Simulation summary

When ScIn3Cr2O12 in Amm2 is calculated with evGW0@PBEsol, the calculated band gap is 4.12 eV.
When a Na-for-Ca substitution in ordered Sr0.5Ca0.5Si2 in P-3m1 (1 in 4) is calculated with M06-SX, the N(E) within ~0.4 eV of EF is 0.129 states/eV per atom.
We ran MACE-MPA-0 (machine-learned potential) on ScVSb in Pnma and found that its heat of formation is -0.49 eV atom⁻¹.
We ran GGA-PBEsol on the (001) surface of SrPd4Bi2 in P42/mnm (10.9 Å film) and found that its N(E) within ~0.2 eV of EF is 0.657 states/eV per atom.
When a B-for-C substitution in YCoC in P42/mmc (1 in 8) is calculated with HSE06 (remark: doubtful: it includes the strain energy of another functional's geometry), the energy of substitution is 0.67 eV.
When Ti4CSb2 in I4/mmm is calculated with PET-OMAD-S (machine-learned potential) (remark: without LO-TO splitting), the highest-frequency Γ mode without LO–TO splitting is 708 cm-1.
When HfTa4N4 in I4/m is calculated with r²SCAN, the heat of formation is -1.16 eV atom⁻¹.
When the (110) Sc2PtPd surface in Fm-3m (9.2 Å film) is calculated with GGA-PBEsol, the electron work function is 3.67 eV.
We ran r²SCAN on a neutral Pd vacancy in BaCa3Pd in Pm-3m (40-atom cell) and found that its mean outward displacement of first-shell atoms from the defect site is 0.041 Å and its maximum displacement of a host atom from its unrelaxed position is 0.041 Å.
We ran SG4 on the (110) Heusler ZrCu2In surface (6.7 Å film) and found that its electron work function is 4.31 eV.
We ran r²SCAN on the (010) V3Se4 surface in C2/m (6.7 Å film) (remark: not the ground state) and found that its maximum local spin moment is 2.408 μ_B.
We ran HISS on the (010) LuSeO3F surface in P21/m (3.4 Å film) and found that its ionisation energy is 7.77 eV.
When a neutral Nb vacancy (next to 1 Ga, 2 Nb and 3 Sn) in Nb10Ga3Sn3 in P1 (32-atom cell) is calculated with GGA-PBEsol, the N(E) within ~0.4 eV of EF is 0.650 states/eV per atom.
We ran TASK on tetragonal silver gallium sulfide and found that its calculated largest Eg near the Fermi energy is 2.376 eV and its calculated energy separation between the highest filled and lowest empty states is 2.376 eV. Measurements on it find a band gap of 2.62 eV (298 K).
We ran HSE06+D3 on NbSe2Cl2 in P-1 and found that its calculated min. direct gap is 2.039 eV and its hole conductivity effective mass (directional harmonic mean) is 2.303 m_0.
We ran r2SCAN+SOC on Ti5WGe2Si2 in Cmmm and found that its N(E) within ~0.2 eV of EF is 0.716 states/eV per atom.